| crystal | case | method | remark | standard Gibbs energy difference (products − reactants) at 25 °C [kJ/mol] |
|---|---|---|---|---|
| the aqueous conversion of [CuF2(H2O)4] (octahedral, doublet) to [CuF2(H2O)2] (square planar, doublet) | balanced by liquid water | LC-ωPBE-D3(BJ)/SMD//B3LYP-D4 with no outer waters | not checked against measurements | -13.9 |
| aqueous conversion of [Fe(C3H2O4)(H2O)4] (octahedral, quintet, ligand bound by 2 carboxyl O) to [Fe(C3H2O4)(H2O)5] (octahedral, quintet, ligand bound by 1 carboxyl O) | balanced by liquid water; ligand, in any protonation state: malonate | PBE0-D3(BJ)/SMD//B3LYP-D4 with no outer waters | not checked against measurements | 21.8 |
| the aqueous conversion of [SbF(OH)2(H2O)] (seesaw, singlet) to [SbF(OH)2] (trigonal pyramidal, singlet) | balanced by liquid water | ωB97M-V/SMD//B3LYP-D4 with no outer waters | not checked against measurements | -7.7 |
| aqueous conversion of [WO2(C2H3O2)(OH)2(H2O)]⁻ (distorted octahedral, singlet, ligand bound by 1 carboxyl O) to [WO2(C2H3O2)(OH)2]⁻ (octahedral, singlet, ligand bound by 2 carboxyl O) | balanced by liquid water; ligand, in any protonation state: acetate | ωB97M-V/SMD//B3LYP-D4 with no outer waters | not checked against measurements | -7.2 |
| conversion of singlet octahedral [SiF4(H2O)2] to singlet trigonal bipyramidal [SiF4(H2O)] in aqueous solution | H₂O(l) used to balance the equation | r2SCAN-D4/SMD//B3LYP-D4 with no outer waters | not checked against measurements | 9.9 |
| the aqueous conversion of [Cu(C3H4N2)2]⁺ (linear, singlet, ligand bound by 2 ring N, protonated at ring N ×2) to [Cu(C3H4N2)2(H2O)]⁺ (T-shaped, singlet, ligand bound by 2 ring N, protonated at ring N ×2) | balanced by liquid water; ligand, in any protonation state: imidazole | ωB97M-V/SMD//B3LYP-D4 with no outer waters | not checked against measurements | 11.2 |
| aqueous conversion of [Fe(C3H5NO2S)(H2O)3]⁺ (octahedral, sextet, ligand bound by 1 amine N, 1 carboxyl O and 1 thiol S) to [Fe(C3H5NO2S)(H2O)4]⁺ (octahedral, sextet, ligand bound by 1 carboxyl O and 1 thiol S) | balanced by liquid water; ligand, in any protonation state: L-cysteinate | PBE0-D3(BJ)/SMD//B3LYP-D4 with no outer waters | not checked against measurements; a ligand is largely a radical, so the oxidation state is only formal | 23.5 |
| the aqueous conversion of [Sr(H2PO4)(H2O)7]⁺ (square antiprismatic, singlet, ligand bound by 1 phosphoryl O, protonated at phosphoryl O ×2) to [Sr(H2PO4)(H2O)6]⁺ (capped trigonal prismatic, singlet, ligand bound by 1 phosphoryl O, protonated at phosphoryl O ×2) | balanced by liquid water; ligand, in any protonation state: phosphate | LC-ωPBE-D3(BJ)/SMD//B3LYP-D4 with no outer waters | not checked against measurements | 0.4 |
| the aqueous conversion of [In(HPO4)(H2O)5]⁺ (octahedral, singlet, ligand bound by 1 phosphoryl O, protonated at phosphoryl O) to [In(HPO4)(H2O)6]⁺ (pentagonal bipyramidal, singlet, ligand bound by 1 phosphoryl O, protonated at phosphoryl O) | balanced by liquid water; ligand, in any protonation state: phosphate | LC-ωPBE-D3(BJ)/SMD//B3LYP-D4 with no outer waters | not checked against measurements | 29.9 |
| aqueous conversion of [FeF2(H2O)4] (octahedral, quintet) to [FeF2(H2O)2] (tetrahedral, quintet) | H₂O(l) used to balance the equation | r2SCAN-D4/SMD//B3LYP-D4 with no outer waters | not checked against measurements | 11.9 |
| aqueous conversion of [Pb(OH)(H2O)4]⁺ (roughly square pyramidal, singlet) to [Pb(OH)(H2O)]⁺ (bent, singlet) | H₂O(l) used to balance the equation | r2SCAN-D4/SMD//B3LYP-D4 with no outer waters | not checked against measurements | 8.5 |
| aqueous conversion of [FeCl3(H2O)2]⁻ (trigonal bipyramidal, quintet) to [FeCl3(H2O)3]⁻ (octahedral, quintet) | H₂O(l) used to balance the equation | r2SCAN-D4/SMD//B3LYP-D4 with no outer waters | not checked against measurements | 21.2 |